{"compound": "shorted VN/BaTiO3/VN ferroelectric capacitor (tetragonal P4mm film, all layers (001)-oriented)", "system": "16 cation planes thick, ending in TiO2 below and BaO above, rock-salt VN strained to fit the film, abrupt single-domain model, polarized away from the top interface, planes counted from the interface that the polarization points away from", "method": "r²SCAN+rVV10", "remark": "not checked against measurements", "density of states at the Fermi level in cation plane 13 [per eV per cation]": 0.0045, "density of states at the Fermi level in cation plane 14 [per eV per cation]": 0.39, "density of states at the Fermi level in cation plane 15 [per eV per cation]": 0.0068, "density of states at the Fermi level in cation plane 16 [per eV per cation]": 0.26}